Simulation summary

## BeTl2SiTe4 (space group I-42m)
r2SCAN+SOC results
electron effective mass m*: 0.43 mₑ

## tetragonal RuPd₃La₂Ge₄ (space group P4̄m2), Ru_Pd⁰ (5-fold site), 30-atom host supercell, chemical potentials taken from the elemental phases
r2SCAN+SOC results
remark: doubtful: it includes the strain energy of another functional's geometry
E_f: 0.78 eV

## monoclinic Zn₂Mg₂Se₃Te (space group Cm), Sb_Se (next to 1 Mg and 3 Zn), on 1 of 12 sublattice sites
hybrid DFT (HSE06) results
calculated width of the largest electronic gap close to EF: 1.399 eV
calculated energy of the lowest unoccupied state relative to the highest occupied state: 0.861 eV
net magnetic moment of the simulation cell (spin only): 1 Bohr magnetons
maximum atom-resolved spin moment: 0.401 Bohr magnetons

## rhombohedral Ga₃Co₄Mg (112̄0) (space group R3̄m), 6.1 Å thick film
hybrid DFT (HSE06) results
net magnetization: 0.82 μ_B/atom

## 2H-barium nickel trioxide
HISS+SOC results
bulk elastic modulus: 105 GPa

## PrFe2Si2 (space group I4/mmm), (101) surface, 3.6 Å film
MS0 results
electron work function: 4.66 eV

## tetragonal Al₂Ti₂Hf (space group P4/mbm)
r2SCAN+SOC results
remark: doubtful: it includes the strain energy of another functional's geometry
enthalpy of formation: -0.35 eV atom⁻¹

## MgZn3O4 (space group C2/m), Ni substituting for Zn (site 2 of 2), 8.33% Ni
DFT (LDA) results
calculated energy of the lowest unoccupied state relative to the highest occupied state: 0.000 eV

## InAsS (space group P21/m), P substituting for As, 1 in 8
vdW-DF results
remark: doubtful: it includes the strain energy of another functional's geometry
substitution energy E_sub: 0.15 eV

## monoclinic VNb₂C₂ (001) (space group C2/m), 5.5 Å thick film
optB88-vdW results
electron work function: 3.42 eV

## monoclinic GaNi₂S₃ (010) (space group Cc), 5.4 Å thick film
HISS results
electron work function: 6.07 eV

## tetragonal neptunium diarsenide (NpAs₂) (space group P4/nmm), (100)-oriented surface, 5.9 Å thick film
PET-OMat-S (machine-learned potential) results
surface energy: 1.19 J m-2

## monoclinic Hf₃S₅Se (space group Cm)
r2SCAN+rVV10 results
remark: doubtful
electron effective mass m*: 0.59 mₑ

## monoclinic AuCsTeSe₂ (001) (space group C2/c), 10.9 Å thick film
DFT (r2SCAN) results
valence band maximum below the vacuum level: 5.10 eV

## orthorhombic discandium trisulfide (Sc₂S₃) (space group Fddd), In_Sc (site 2 of 2), on 1 of 16 sublattice sites
SG4 results
substitution energy E_sub: 3.88 eV

## trigonal InMn₈Nb₃ (space group P3m1), W_Nb (next to 1 In, 12 Mn and 3 Nb), on 1 of 9 sublattice sites
DFT-PBEsol results
substitution energy E_sub: 0.39 eV

## orthorhombic In₄ZnCa (110) (space group Cmcm), 13.0 Å thick film
SOGGA results
remark: doubtful: it includes the strain energy of another functional's geometry
surface energy: 0.71 J m-2

## tetragonal Rh₄ScLa₂P₃ (space group P4̄m2), Sc_Rh⁰ (site 1 of 3), 30-atom host supercell, chemical potentials taken from the elemental phases
DFT (r2SCAN) results
E_f: -0.01 eV

## tetragonal FeCo₂ (101) (space group I4/mcm), 8.6 Å thick film
r2SCAN+rVV10 results
electron work function: 4.13 eV

## rhombohedral MoCu₂Cl₆ (space group R3), sheet, 2L
r2SCAN+D3(BJ) results
density of electronic states g(E) within roughly 0.2 eV on either side of the Fermi level: 0.559 states/eV per atom
near-EF spin polarization: 99.99 %
maximum atom-resolved spin moment: 1.812 Bohr magnetons

## orthorhombic HfGeSiN₄ (space group I2₁2₁2₁), V_Ge⁰, cell size N_atoms = 28
hybrid DFT (HSE06) results
remark: doubtful: the cell, or its vacuum, may be too small for this result
calculated width of the largest electronic gap close to EF: 2.363 eV
calculated energy of the lowest unoccupied state relative to the highest occupied state: 1.008 eV
net magnetic moment of the simulation cell (spin only): 2 Bohr magnetons
maximum atom-resolved spin moment: 0.540 Bohr magnetons

## Ni2AgSn (space group Ama2), (100) surface, 4.4 Å film
PET-MAD-S 1.6 (machine-learned potential) results
surface energy: 1.04 J m-2

## HT-PtTiGe (010) (space group Pnma), 5.8 Å thick film
MS-PBEl results
density of electronic states g(E) within roughly 0.2 eV on either side of the Fermi level: 0.859 states/eV per atom

## tetragonal ZnRu₂W (space group P4/mmm)
DFT (r2SCAN) results
mean atomic volume: 14.1 Å3/atom